Compound	Space group	System	Functional	Result
Hf3Ru2Ir	P4/mmm	-	SCAN+rVV10	mean density of states in a window of roughly ±0.2 eV centred on E$_F$ 0.469 states/eV per atom
C15 TiCo2	Fd-3m	+1.8% shear strain between [001] and [110]	r²SCAN+rVV10	mean density of states in a window of roughly ±0.2 eV centred on E$_F$ 1.340 states/eV per atom
NbGa3	I4/mmm	-	HSEsol	mean density of states in a window of roughly ±0.2 eV centred on E$_F$ 0.097 states/eV per atom
orthorhombic molybdenum monophosphide	Cmcm	-	LDA	mean density of states in a window of roughly ±0.2 eV centred on E$_F$ 0.609 states/eV per atom; ⟨v$_F$⟩ 4.963 10⁵ m/s
tetragonal Ir$_2$Zr$_2$Ca	I4/mmm	-	PBEsol	mean density of states in a window of roughly ±0.2 eV centred on E$_F$ 0.709 states/eV per atom
tetragonal strontium disilicide	P4/nmm	-	r²SCAN+D3(BJ)	mean density of states in a window of roughly ±0.2 eV centred on E$_F$ 0.504 states/eV per atom
Zr2VC	P-6m2	on the lattice of Zr2TiC	r2SCAN	mean density of states in a window of roughly ±0.2 eV centred on E$_F$ 1.027 states/eV per atom
Cu2ZnAsS4	I-42m	-	PBEsol	mean density of states in a window of roughly ±0.2 eV centred on E$_F$ 0.388 states/eV per atom; modulus of rigidity (Hill average) 18.34 GPa; E$_{Hill}$ 51.12 GPa; elastic constant C$_{11}$ 104.0 GPa; elastic constant C$_{12}$ 68.42 GPa; elastic constant C$_{13}$ 69.52 GPa
tetragonal NiRh$_5$	P4/mmm	-	HSE06	mean density of states in a window of roughly ±0.2 eV centred on E$_F$ 0.842 states/eV per atom; modulus of rigidity (Hill average) 160.7 GPa; E$_{Hill}$ 404.2 GPa; elastic constant C$_{11}$ 506.2 GPa; elastic constant C$_{12}$ 133.3 GPa; elastic constant C$_{13}$ 202.0 GPa
tetragonal Al$_2$NiFe	P4/mmm	-	r2SCAN	mean density of states in a window of roughly ±0.2 eV centred on E$_F$ 0.470 states/eV per atom; ⟨v$_F$⟩ 3.456 10⁵ m/s
orthorhombic CuAuAgSbTe$_4$	P222	same cell size and shape as AgAuCuVTe$_4$	PBEsol	mean density of states in a window of roughly ±0.2 eV centred on E$_F$ 0.714 states/eV per atom
hexagonal InKGe	P-6m2	-	LDA	mean density of states in a window of roughly ±0.2 eV centred on E$_F$ 0.105 states/eV per atom